Simulation summary

Crystal & Space group & Method & Result \\
\hline
RbAuBr$_{6}$ & F$\bar{4}$3m & r2SCAN+rVV10 & formation energy -0.50 eV per atom \\
LuMg2TaO6 & Cm & DFT-HSE06 & total magnetic moment per atom 0.00 μB per atom \\